DFT results

Within SCAN+rVV10, Mo<sub>2</sub>W<sub>2</sub>S<sub>7</sub>Se (P3m1) (+1.5% biaxial strain in the (0001) plane) is found to have a mean in-plane stress σ<sub>∥</sub> (positive = tensile) of 4.250 GPa. Within hybrid DFT (HSE06), MoTa<sub>4</sub>Ti (C2/m) (+0.75% uniaxial strain along [100]) is found to have a mean density of states in a window of roughly ±0.2 eV centred on E<sub>F</sub> of 0.917 states/eV per atom, an E<sub>strained</sub> − E<sub>unstrained</sub> of 0.594 meV/atom and a uniaxial tensile stress (negative in compression) of 1.468 GPa. Within DFT (PBEsol), GaAgTi (P4/nmm) is found to have an elastic constant C<sub>33</sub> of 155.5 GPa, an elastic constant C<sub>44</sub> of 47.22 GPa, a ħω_p (directional average) of 3.809 eV, an ω<sub>p</sub> (basal plane) of 4.104 eV, a c-axis Drude plasma frequency of 3.134 eV and a ⟨ρλ⟩ (orientational average) of 13.46 10⁻¹⁶ Ω m². Within DFT (PBEsol), KRbAl2Si2 (P4mm) is found to have a cell volume per atom of 25.5 Å^3/atom. NbLiO<sub>2</sub> (P6<sub>3</sub>/mmc) (+3% uniaxial strain along [11-20]) was studied in DFT (PBEsol), where its E<sub>strained</sub> − E<sub>unstrained</sub> equals 9.799 meV/atom and its uniaxial tensile stress (negative in compression) equals 11.26 GPa. BiY<sub>2</sub>O<sub>2</sub> (I4/mmm) (+2.4% biaxial strain in the (100) plane, other dimensions held) was studied in DFT (PBEsol) (remark: without LO-TO splitting), where its highest-frequency Γ mode without LO–TO splitting equals 517 cm^-1. Ni<sub>2</sub>BaSi<sub>2</sub>O<sub>7</sub> (I4/mmm) was studied in AM05 (remark: not the ground state), where its computed energy band gap equals 0.00 eV. C<sub>2</sub>F<sub>4</sub>S<sub>2</sub> (P2<sub>1</sub>/c) was studied in ωB97X, where its computed energy band gap equals 9.81 eV. Within DFT (PBEsol), Al2BPAs2 (P3m1) (at 9 GPa) is found to have a computed energy band gap of 0.19 eV. Within hybrid DFT (HSE06), MoNb<sub>4</sub> (I4/m) (-1% biaxial strain in the (001) plane) is found to have a computed energy band gap of 0.00 eV. Al<sub>2</sub>GaInSbAs<sub>3</sub> (Cm) was studied in DFT (PBEsol), where its bulk elastic modulus equals 62 GPa. Within hybrid DFT (HSE06), Au<sub>2</sub>InSb (P1) is found to have a computed energy band gap of 0.00 eV. Cu<sub>2</sub>AgPS<sub>4</sub> (Pmn2<sub>1</sub>) (+2.4% uniaxial strain along [010]) was studied in GW (G0W0 from HSE06), where its computed energy band gap equals 2.47 eV. MnNa<sub>3</sub>H<sub>6</sub> (R-3) was studied in r2SCAN+rVV10, where its largest local magnetic moment (spin contribution) equals 1.676 μB. Within DFT (PBEsol), Zn<sub>5</sub>CdCuSe<sub>7</sub> (R3m) is found to have a cell volume per atom of 22.7 Å^3/atom. Within RPA@r2SCAN, ScSr<sub>2</sub>O<sub>3</sub>H (I4mm) is found to have a formation enthalpy of -2.83 eV atom⁻¹.